DFT results

Si, substitutional Au, charge +1, spin 1, about Cs symmetry, nucleus: Si with 3 Si at 2.33 to 2.38 Å and 1 Au at 2.44 Å, 2.44 Å from the atom with the most spin, mean of 2 alike
functional: r²SCAN on HSE06 geometries
remark: the ground state is unsure; the isotropic part lacks core polarization
isotropic ²⁹Si hyperfine coupling a: -35.0 MHz
axial ²⁹Si hyperfine coupling b (A∥ = a + 2b): -12.7 MHz

4H-SiC (space group P63mc), interstitial Fe, 4H polytype, charge +1, spin 3/2, about C3v symmetry, nucleus: Si with 4 C at 1.81 to 2.01 Å and 1 Fe at 2.15 Å, 2.15 Å from the atom with the most spin, mean of 3 alike
functional: r²SCAN on HSE06 geometries
remark: the isotropic part lacks core polarization
isotropic ²⁹Si hyperfine coupling a: 6.05 MHz
axial ²⁹Si hyperfine coupling b (A∥ = a + 2b): -0.77 MHz

alpha-quartz SiO2, vacancy-H pair (Va_Si–H_i), charge -2, spin 1/2, about C1 symmetry, nucleus: Si with 4 O at 1.60 to 1.68 Å, 3.86 Å from the atom with the most spin
functional: PBEsol on HSE06 geometries
remark: the isotropic part lacks core polarization
isotropic ²⁹Si hyperfine coupling a: -1.66 MHz
axial ²⁹Si hyperfine coupling b (A∥ = a + 2b): -0.70 MHz

beta-Si3N4 (space group P63/m), vacant Si site, charge -3, spin 1/2, about Cs symmetry, nucleus: Si with 4 N at 1.66 to 1.74 Å, 1.66 Å from the atom with the most spin
functional: PBEsol on HSE06 geometries
remark: the isotropic part lacks core polarization
isotropic ²⁹Si hyperfine coupling a: 18.6 MHz
axial ²⁹Si hyperfine coupling b (A∥ = a + 2b): -1.79 MHz